{"formula": "ordered Cd₀.₆Zn₀.₄Se₀.₄Te₀.₆", "sg": "No. 160", "xc": "PET-OMAD-S (machine-learned potential)", "heat of formation [eV per atom]": -0.43}
{"formula": "Y₂NO", "sg": "No. 166", "xc": "MS2", "heat of formation [eV per atom]": -2.53}
{"formula": "In₂Ca₂SrAs₄", "sg": "No. 12", "xc": "DFT-r2SCAN", "heat of formation [eV per atom]": -0.99}
{"formula": "Sc₂SeP", "sg": "No. 194", "xc": "MACE-MPA-0 (machine-learned potential)", "heat of formation [eV per atom]": -1.65}
{"formula": "Rb₄H₄TeS₃", "sg": "No. 8", "xc": "DFT-PBEsol", "heat of formation [eV per atom]": -0.60}
{"formula": "HfIn3N4", "sg": "Pm-3m", "xc": "PET-OMAD-S (machine-learned potential)", "heat of formation [eV per atom]": -0.28}
{"formula": "ZnLi₂SiS₂Te₂", "sg": "No. 5", "xc": "DFT-r2SCAN", "heat of formation [eV per atom]": -0.87}
{"formula": "CsRbCu2BrCl3", "sg": "Cm", "xc": "DFT-HSE06", "heat of formation [eV per atom]": -1.34}
{"formula": "ZnAgAu₂Zr₂Mg₂", "sg": "No. 115", "xc": "r2SCAN+SOC", "heat of formation [eV per atom]": -0.47}
{"formula": "KMg4Sb3", "sg": "R-3m", "xc": "DFT-HSE06", "heat of formation [eV per atom]": -0.57}
{"formula": "Ca3SrTaNbO9", "sg": "P3m1", "xc": "MACE-MPA-0 (machine-learned potential)", "heat of formation [eV per atom]": -2.96}
{"formula": "ordered LiTlS₀.₅Se₁.₅", "sg": "No. 5", "xc": "DFT (LDA)", "remark": "doubtful: it includes the strain energy of another functional's geometry", "heat of formation [eV per atom]": -0.62}
{"formula": "InGaAl2Sb2As2", "sg": "Cm", "xc": "DFT-HSE06", "heat of formation [eV per atom]": -0.05}
{"formula": "Zr4GaC2S", "sg": "P-6m2", "xc": "DFT-HSE06", "heat of formation [eV per atom]": -1.22}
{"formula": "Zn₃Au₄Hf", "sg": "No. 123", "xc": "DFT-r2SCAN", "heat of formation [eV per atom]": -0.30}
{"formula": "PdB₄", "sg": "No. 166", "xc": "DFT-PBEsol", "heat of formation [eV per atom]": 0.06}
{"formula": "Hg₂MgS₃", "sg": "No. 156", "xc": "r2SCAN+rVV10", "remark": "doubtful: it includes the strain energy of another functional's geometry", "heat of formation [eV per atom]": -0.71}
{"formula": "ordered Mg₀.₃₇₅Hg₀.₃₇₅Zn₀.₂₅O", "sg": "No. 99", "xc": "DFT-r2SCAN", "heat of formation [eV per atom]": -1.46}
{"formula": "Pt₂Hf₃", "sg": "No. 164", "xc": "DFT-PBEsol", "heat of formation [eV per atom]": -0.68}
{"formula": "Sn₂CuPd₃", "sg": "No. 123", "xc": "LAK", "heat of formation [eV per atom]": -0.20}
{"formula": "Sr₄AsBiO", "sg": "No. 107", "xc": "DFT-HSE06", "heat of formation [eV per atom]": -1.67}
{"formula": "Zn₂FePd₃", "sg": "No. 123", "xc": "MS-B86bl", "heat of formation [eV per atom]": -0.42}
{"formula": "Zn₂HgBeS₄", "sg": "No. 121", "xc": "PET-OMat-S (machine-learned potential)", "heat of formation [eV per atom]": -0.69}
{"formula": "Al₂HfSi", "sg": "No. 139", "xc": "DFT-r2SCAN", "heat of formation [eV per atom]": -0.41}
{"formula": "SnPbSeS", "sg": "No. 25", "xc": "DFT-r2SCAN", "heat of formation [eV per atom]": -0.54}
{"formula": "AlIn2GaO4F4", "sg": "Cm", "xc": "DFT-r2SCAN", "heat of formation [eV per atom]": -2.46}
{"formula": "RhCuMo₂", "sg": "No. 123", "xc": "DFT-r2SCAN", "heat of formation [eV per atom]": 0.08}
{"formula": "TiZrHfS₆", "sg": "No. 149", "xc": "r2SCAN+D3(BJ)", "heat of formation [eV per atom]": -1.77}
{"formula": "Sc₂SbTe", "sg": "No. 166", "xc": "SOGGA", "heat of formation [eV per atom]": -1.09}
{"formula": "Cu₂CoPbO₄", "sg": "No. 123", "xc": "optB86b-vdW", "remark": "doubtful: it includes the strain energy of another functional's geometry", "heat of formation [eV per atom]": -0.83}
{"formula": "ordered NbSe₀.₂₅S₀.₇₅", "sg": "No. 187", "xc": "DFT-PBEsol", "heat of formation [eV per atom]": -1.00}
{"formula": "Al₂MgB₆", "sg": "No. 191", "xc": "DFT (LDA)", "remark": "doubtful: it includes the strain energy of another functional's geometry", "heat of formation [eV per atom]": -0.09}